{"compound": "tetrataenite (FeNi)", "system": "(101)-oriented surface, 8.2 Å film", "method": "PBE", "⟨dNN⟩ [Å]": 2.476, "separation of the film's two opposite outermost atomic planes [Å]": 6.146, "min. internuclear distance [Å]": 2.471}
{"compound": "Na2Ag4NbBiTe8", "space_group": "Amm2", "method": "PET-OMAD-S (machine-learned potential)", "largest normal-mode wavenumber at the simulation cell's Brillouin-zone center [cm⁻¹]": 252.7, "ΔE_mix vs. I-42m NaAg2NbTe4 and I-42m NaAg2BiTe4 [meV atom⁻¹]": 5.468}
{"compound": "RuCoSi", "space_group": "P-62m", "method": "PBE", "remark": "doubtful: it includes the strain energy of another functional's geometry", "ΔEf [eV per atom]": -0.25}
{"compound": "orthorhombic AsIn3P2(010) surface", "space_group": "Imm2", "system": "12.8 Å film", "method": "MS2", "EA [eV]": 4.17}
{"compound": "tetragonal AgIn5Li2", "space_group": "I4/mmm", "method": "r²SCAN", "density [g cm⁻³]": 6.759, "⟨dNN⟩ [Å]": 3.113, "lattice parameter along the a axis [Å]": 6.226, "c-axis lattice parameter [Å]": 8.822, "average distance from Ag to its 12 nearest neighbors [Å]": 3.115, "average distance from In to its 12 nearest neighbors [Å]": 3.115}
{"compound": "diamond-cubic Ge", "system": "neutral vacancy (Va_Ge), 32-atom cell, from the pure elements", "method": "PET-OMat-S (machine-learned potential)", "formation enthalpy [eV]": 2.43, "expt.": "Ge (Fd-3m): vacancy formation energy 192.9 kJ/mol"}
{"compound": "CSi3", "space_group": "P3m1", "method": "PBEsol", "ΔEf [eV per atom]": 0.28}
{"compound": "tetragonal H4K4NiPt(110) surface", "space_group": "P4/mmm", "system": "8.5 Å film", "method": "HSEsol", "ionization energy [eV]": 2.95}